Computed values

According to DFT (LDA), a two-dimensional (2D) nanosheet of NbWS₂Se₂ (remark: doubtful) has a work function of 6.03 eV.

According to PBE+SOC, a two-dimensional (2D) nanosheet of zirconium tin selenide ZrSnSe₄ has a work function of 5.77 eV.